crystal, space group, functional, result, experiment
LiAlW2Si3N8, Pmma, r2SCAN meta-GGA, average volume per atom 10.5 Å³ per atom, -
rock salt CaTe, Fm-3m, r2SCAN+rVV10, enthalpy of formation -1.93 eV/atom, "formation enthalpy -263.6 kJ/mol (B1, 298.15 K)"
Zn2Pt2GeO8, C2/m, r2SCAN meta-GGA, density 8.21 g/cm3; formation energy with respect to competing phases 88 meV/atom; atomization energy per atom 4.29 eV/atom, -
Pt2HgSb, Pbcm, r2SCAN meta-GGA, enthalpy of formation -0.31 eV/atom, -